First-principles data

hybrid DFT (HSE06) predicts that a neutral phosphorus-on-palladium antisite defect in Ba8Pd3P (R-3m) (supercell size: 24 atoms) has a DOS within ~0.4 eV of EF of 0.626 states/eV per atom. hybrid DFT (HSE06) predicts that a neutral palladium vacancy defect (site 3 of 3) in Sr2Pd4P3Sb (P-4m2) (supercell size: 30 atoms) has a DOS within ~0.4 eV of EF of 0.381 states/eV per atom. DFT (PBEsol) predicts that Mg substituting for Zr in ZrS (P4/nmm) (5% Mg) has a DOS within ~0.4 eV of EF of 0.552 states/eV per atom. DFT (r2SCAN) predicts that indium substituting for aluminum (site 1 of 3) in Cu4ZnAl3 (Pmma) (1/12 substitution) has a DOS within ~0.4 eV of EF of 0.200 states/eV per atom. DFT (PBEsol) predicts that silver substituting for nickel in CeNi2 (Fd-3m) (1/16 substitution) has a DOS within ~0.4 eV of EF of 2.222 states/eV per atom. HISS gives Zn substituting for Ga (13-fold site) in YRuCo2Ga4 (R-3m) (1 in 16) a DOS within ~0.4 eV of EF of 0.314 states/eV per atom. r2SCAN+D3(BJ)-ATM predicts that TaW2S6 (Cm) has a DOS within ~0.4 eV of EF of 0.265 states/eV per atom. DFT (LDA) predicts that a neutral nickel-on-aluminum antisite defect (next to 10 Al and 2 Ni) in NiAl3 (Pmmm) (supercell size: 32 atoms) has a DOS within ~0.4 eV of EF of 0.393 states/eV per atom. hybrid DFT (HSE06) predicts that rock-salt InAs (Fm-3m) has a DOS within ~0.4 eV of EF of 0.491 states/eV per atom. r2SCAN-L predicts that tungsten substituting for titanium in delta′-Ti2N (1/20 substitution) has a DOS within ~0.4 eV of EF of 0.522 states/eV per atom. AM05 gives a neutral indium vacancy defect in PdNi2InSb (P3m1) (supercell size: 30 atoms) a DOS within ~0.4 eV of EF of 0.615 states/eV per atom. r2SCAN+SOC gives Sr3Pd7Si2 (C2/m) a DOS within ~0.4 eV of EF of 0.376 states/eV per atom. r2SCAN+rVV10 predicts that cadmium substituting for iron in B2 CoFe (1/16 substitution) has a DOS within ~0.4 eV of EF of 0.322 states/eV per atom, a DOS spin polarization near EF of -16.27 %, a total magnetization of the cell of 72.87 μB and a maximum local spin moment of 3.090 μB. vdW-DF gives phosphorus substituting for boron (site 2 of 3) in Mg2Al3B10 (P6/mmm) (doped with 10% phosphorus) a DOS within ~0.4 eV of EF of 0.130 states/eV per atom. DFT (PBEsol) gives Ni substituting for Cu in BaCuSn (P63/mmc) (1 in 8) a DOS within ~0.4 eV of EF of 0.758 states/eV per atom. DFT (PBEsol) gives silver substituting for tantalum in TaB (Cmcm) (1/14 substitution) a DOS within ~0.4 eV of EF of 0.255 states/eV per atom. r2SCAN+D3(BJ) gives tin substituting for zirconium (site 3 of 3) in ScZr5N6 (C2/m) (1/15 substitution) a DOS within ~0.4 eV of EF of 0.282 states/eV per atom. DFT (r2SCAN) predicts that nickel substituting for copper (next to 6 Co and 6 Cu) in Co2AgCu2 (R3m) (1/14 substitution) has a DOS within ~0.4 eV of EF of 0.590 states/eV per atom, a DOS spin polarization near EF of -55.48 %, a total magnetization of the cell of 26.44 μB and a maximum local spin moment of 1.986 μB. TASK predicts that a neutral germanium vacancy defect (site 3 of 3) in ordered Sn0.125Ge0.875 (R3) (supercell size: 32 atoms) has a DOS within ~0.4 eV of EF of 0.203 states/eV per atom. TASK gives Pt5Ag3 (C2/m) a DOS within ~0.4 eV of EF of 0.807 states/eV per atom. DFT (r2SCAN) predicts that antimony substituting for cobalt (12-fold site) in gamma′-Co4N (1/28 substitution) has a DOS within ~0.4 eV of EF of 0.775 states/eV per atom, a DOS spin polarization near EF of -74.17 %, a total magnetization of the cell of 43.93 μB and a maximum local spin moment of 2.117 μB. HSE12s gives a neutral scandium-on-indium antisite defect (site 3 of 3) in Sc3In5 (Cmmm) (supercell size: 32 atoms) a DOS within ~0.4 eV of EF of 0.513 states/eV per atom. HSEsol predicts that cadmium substituting for scandium (next to 12 Co, 1 Sc and 3 Zr) in Sc3ZrCo8 (R3m) (1/9 substitution) has a DOS within ~0.4 eV of EF of 0.421 states/eV per atom, a DOS spin polarization near EF of 4.31 %, a total magnetization of the cell of 34.01 μB and a maximum local spin moment of 1.879 μB. DFT (r2SCAN) predicts that Au substituting for Co in HfFeCo4 (F-43m) (1 in 16) has a DOS within ~0.4 eV of EF of 0.920 states/eV per atom, a DOS spin polarization near EF of -56.29 %, a total magnetization of the cell of 34.11 μB and a maximum local spin moment of 3.139 μB.